With DFT (PBE), we obtain for ordered Mg0.25Zn0.75O (Pm) a density of 4.783 g cm⁻³ and a mean nearest-neighbour (NN) spacing of 1.995 Å. Calculations on AgPrH2 (P-3m1) (at 1.5 GPa) with DFT (PBEsol) yield a net spin moment of 0.51 μB per atom. Calculations on ordered ZnSe0.5Te0.5 (Amm2) with DFT (PBE) yield a formation energy per atom of -0.31 eV per atom. With PBE+U, we obtain for Ba1 Ca1 Fe4 O7 (Cc) a calculated E_CBM − E_VBM over the mesh k-points only (may exceed the true E_g, taken as 0 if below 0.1 eV) of 2.04 eV. With MACE-MPA-0 (machine-learned potential), we obtain for C3 Hf4 N3 Zr2 (Cm) (biaxially strained by -1.2% in the (010) plane) a volume per atom of 12.0 Å³/atom. Calculations on Be1 S2 Zn1 (P3m1) (biaxially strained by -3% in the (0001) plane) with DFT (PBE) yield a cell length a of 3.531 Å, a cell length c of 6.112 Å, a density of 3.486 g cm⁻³, a mean nearest-neighbour (NN) spacing of 2.154 Å, a minimum distance from Zn to its nearest neighbors of 2.275 Å and a maximum first-shell Zn–neighbour separation r_max of 2.324 Å. With DFT (PBE), we obtain for Lu2CdSe4 (Fd-3m) (+0.5% biaxial strain in the (110) plane) a calculated E_g of 0.61 eV. Calculations on tetragonal perovskite lead titanate (at 16 GPa) with HSE06 hybrid DFT yield a calculated E_g of 2.68 eV. Calculations on a sheet of SnSe2 with HSE06 hybrid DFT yield a calculated E_g of 1.48 eV. With PBE+U, we obtain for Ag1 Ba6 In1 (P-6m2) a DOS near E_F (about ±0.2 eV) of 1.418 states/eV per atom. Calculations on ordered CdSe0.5Te0.5 (P3m1) with PET-OMat-S (machine-learned potential) yield a Voigt–Reuss–Hill shear modulus of 13.68 GPa, an E_VRH of 36.70 GPa and an E − E(R3m) of 0.87 meV/atom. With HSE06@PBE, we obtain for Sn2GeSi3N8 (Pm) (-3.6% uniaxial strain along [001], other dimensions held) a calculated E_g of 3.40 eV.